Calculated properties

When Mg2ZnCd2O5 (Cm) is calculated with DFT-LDA, the alloy formation enthalpy from the Cm parent compounds Mg2Zn3O5 and Mg2Cd3O5 is 3.877 meV atom⁻¹.